| crystal | symmetry | method | compression modulus [GPa] |
|---|---|---|---|
| AlIrMn3 | P212121 | r²SCAN | 127 |
| Cr4K4SeTe7 | P3m1 | r²SCAN+rVV10 | 40 |